First-principles data

Nb₄NiRu₅Ti₂ in No. 139 / BEEF-vdW (remark: doubtful: the cell and its end members may not have kept one structure) / mixing energy relative to TiNb₂Ru₃ and TiNb₂Ni₃ in the P4/mmm structure: -7.963 meV per atom
Nb₂Ni₂RuTi in No. 139 / BEEF-vdW (remark: doubtful: the cell and its end members may not have kept one structure) / mixing energy relative to TiNb₂Ru₃ and TiNb₂Ni₃ in the P4/mmm structure: -10.27 meV per atom